First-principles data

When monoclinic Ti2Hf2O7 in #12 is calculated with LAK (remark: doubtful: it includes the strain energy of another functional's geometry), the formation energy from the elements is -3.40 eV atom⁻¹.
We ran LC-ωPBE on monoclinic Cu2ZnSiSSe3 in #8 and found that its calculated smallest direct gap is 6.477 eV and its 50th-percentile optical transition energy is 11.38 eV.
When rhombohedral SrSnS2 in #166 is calculated with PET-OMAD-S (machine-learned potential), the V/N is 25.5 A^3/atom.
When orthorhombic K2CuC2O6 in #43 is calculated with r2SCAN, the highest spin moment of any atom is 0.668 μB.
We ran HSE06+D3(BJ) on orthorhombic TaSe5 in #63 (-0.5% equibiaxial strain in (100)) and found that its calculated bandgap is 0.00 eV.
We ran PBEsol on tetragonal VFe5Al4 in #123 (remark: without LO-TO splitting) and found that its maximum zone-center phonon frequency (no LO-TO splitting) is 391 1/cm.
When cubic TiCoPtAl in #216 (-1.2% strain applied along the [001] axis) is calculated with PBEsol, the near-Fermi-level density of states (DOS, window half-width ≈ 0.2 eV) is 0.798 states/eV per atom, the ⟨v_F⟩ is 2.217 10⁵ m/s, the spin polarisation of the electronic states near the Fermi level is -10.43 %, the highest spin moment of any atom is 1.214 μB, the magnetocrystalline anisotropy per atom (positive favours an easy axis over an easy plane) is 0.044 meV/atom and the K_u is 0.517 MJ/m³.
We ran r²SCAN+rVV10 on orthorhombic CBr2Se4 in #33 and found that its effective mass of electrons is 0.50 m_e.